PBEsol ΔSCF on r²SCAN geometries run on zinc-blende InP [F-43m], Mg on In's site next to Sn on In's site, charge 0, atom: P with 1 Sn at 2.50 Å, 1 Mg at 2.55 Å and 2 In at 2.58 Å, 2.5 Å from the defect (remark: such values missed their lab check, which had only other elements; one k-point can split like atoms by about 0.3 eV) finished: EB(P 2p) − EB(P 2p, perfect crystal) = 0.03 eV
ωB97X-D3(BJ) run on intermediate in the gas-phase ligand metathesis RhCl3 + Ga(CH3)3 → Rh(CH3)Cl2 + Ga(CH3)2Cl, singlet, with both the old and the new bonds (remark: a ground state's spin is unsure) finished: molar entropy at 298 K and 1 bar referenced to the isolated reactants = -188.4 J/(mol K)
ωB97M-V//r²SCAN+rVV10 run on F-terminated m-HfO2(-111) (18.3 F nm⁻²), ligand transfer F* + SiHCl(CH3)2 → H* + SiFCl(CH3)2, which hands H to a top Hf atom (originally bonded to 5 F and 3 O), 1.31 nm² cell (remark: not checked against measurements; the product has a lower form; the starting site has a lower form; the surface is metastable, as it has a lower form) finished: reaction energy at infinite separation of both reactants and products = 0.71 eV, desorption energy of the gaseous reaction product = 0.52 eV
r²SCAN ΔSCF on r²SCAN+rVV10 geometries run on hydroxylated anatase TiO2(001), with 4.7 terminal OH per nm², O atom (in CH3O; bonded to C, and to Ti of the surface; accepting an H bond from O) of the adsorbed product of the step OH* + MeOH → OMe* + H2O, coverage 0.78 per nm² (remark: the real surface's full reconstruction is left out; the product may have lower forms) finished: O 1s BE (vs. E_vac of the adsorbate-free surface, one-point calibration to experiment) = 536.98 eV, O 1s BE shift from the substrate signal = 1.32 eV, O 1s core-level shift excluding final-state screening, relative to the same line of the substrate = 0.34 eV, O 1s XPS shift due to final-state effects, measured from the substrate's own peak = 0.98 eV
r²SCAN with HSE06 band edges run on wurtzite BeO [P63mc], interstitial Fe (remark: a lower state may be missing; the guest may have taken a host atom's site; such peaks were too low in GaN) finished: emission peak energy for radiative electron capture in charge state +2 = 4.19 eV
DD-r²SCAN run on hexagonal La2O3 [P-3m1], Cr on La's site, net spin 4 μB at charge -1 and 5 μB at charge -2, in a metastable form at charge -1 (remark: one charge is never the lowest (negative U); the spin is unsure; the host also self-traps holes; such values missed their lab check) finished: free-to-bound emission linewidth at 0 K (hole capture in charge state -2) = 0.51 eV
ωB97M-V//ωB97X-D3(BJ) run on the reactant complex of the gas-phase oxidative addition Rh(EtCp)(CO) + CH3OH → RhH(CH3O)(EtCp)(CO), singlet (remark: not checked against measurements) finished: relative enthalpy at 298 K (vs. separated reactants) = -81.4 kJ/mol
LAK on r²SCAN geometries run on amorphous indium gallium oxide with an atomic In:Ga ratio of 3:1, O atom (bonded to 4 In; 3.57 Å from the defect) at interstitial H (charge -1; as a hydroxyl; nearest metals In at 2.4 Å, In at 2.6 Å, In at 2.8 Å, In at 2.8 Å and In at 3.5 Å) (remark: such values missed their lab check; a learned potential made the glass; it may ionize in a larger cell; metals trap two of the electrons, and in HSE06 such forms are almost never as stable as charge +1; includes a lasting rearrangement of the glass) finished: nuclear quadrupole coupling constant C_Q of ¹⁷O = -1.83 MHz
PBE0-D3(BJ) on r²SCAN+rVV10 geometries run on a-As2Se3, reaction As-Se + H2 → As-H + H-Se of one molecule with one As-Se bond, mean over 3 typical bonds (remark: the same calculation in r2SCAN+rVV10 missed its lab check on reaction energies; a learned potential made the glass; many such bonds gave no path; at some sites the attacked bond doesn't fully break) finished: energy of reaction from the separated gas molecule and glass, negative when energetically favored = 0.50 eV
r²SCAN ΔSCF on r²SCAN+rVV10 geometries run on α-cristobalite SiO2(101) with 2.4 OSiMe3 and 2.4 OH per nm², N atom (in a molecule with no bond to the surface; bonded to H, N and C; donating an H bond to O) of intact adsorbed benzotriazole, coverage 0.61 per nm² (remark: its lab check passed, but had no case like this; one of several forms of this termination) finished: N 1s BE (vs. E_vac of the adsorbate-free surface, one-point calibration to experiment) = 406.01 eV
HSE06 on r²SCAN geometries run on amorphous In-Ga-Zn-O (In:Ga:Zn = 2:1:3), O atom (bonded to 2 In and 2 Zn; 3.57 Å from the defect) at an O vacancy (charge 0; the missing O was bonded to 3 In; nearest metals In at 1.9 Å, In at 2.0 Å, In at 2.6 Å, Ga at 2.7 Å and Ga at 3.2 Å) (remark: such values missed their lab check; a learned potential made the glass) finished: nuclear quadrupole coupling constant C_Q of ¹⁷O = -2.02 MHz
optB88-vdW//rev-vdW-DF2 run on reaction MoO2(acac)2* → MoO2(CH3C(O)CC(CH3)O)(acac)* + H* on Mo(110) precovered with 9.1 NH per nm², 1.75 nm² cell, acac: acetylacetonate (remark: the same calculation in rev-vdW-DF2 missed its lab check on clean surfaces' barriers; the layer rearranges into a higher form than its reference, and a lower one may exist; the layer has a lower arrangement that the search missed) finished: ETS − EIS, with the adsorbed reactant as initial state = 0.90 eV